Calculated properties

At the hybrid DFT (HSE06) level, AlPO4 (P21) shows a calculated band gap E<sub>g</sub> of 7.3 eV. Measurements on AlPO4 (phase not stated) find an optical gap of 8.1 eV.
According to r2SCAN+D3(BJ)+SOC, orthorhombic Zr<sub>2</sub>Al<sub>3</sub> (Fdd2, No. 43) has a calculated band gap E<sub>g</sub> of 0.0 eV.
At the hybrid DFT (HSE06) level, rhombohedral Ta<sub>2</sub>CoAl<sub>3</sub> (R-3m, No. 166) ([11-20] axis strained uniaxially by +0.5%) shows a calculated band gap E<sub>g</sub> of 0.0 eV.
According to r2SCAN0, triclinic BaCu<sub>2</sub>GeS<sub>3</sub>Se (P1, No. 1) (biaxially strained by +2% in the (100) plane, cell otherwise fixed) has a calculated band gap E<sub>g</sub> of 2.9 eV.